trigonal RbGeVCl6 (P312), (11-20) surface plane, slab thickness = 9.8 Å; HSE06; valence band maximum below the vacuum level: 6.83 eV
tetragonal In4AlSb5 (I-4m2), (1 0 0) surface plane, slab thickness = 4.6 Å; HSE06; valence band maximum below the vacuum level: 5.19 eV
monoclinic TiSnS4 (P2_1/c), (0 1 0) surface plane, slab thickness = 9.2 Å; N12; valence band maximum below the vacuum level: 5.18 eV
Na4InBr5, (100) film, about 14 Å thick ({310} on the underlying cubic axes), with Ag for the outermost Na; PBEsol; valence band maximum below the vacuum level: 4.66 eV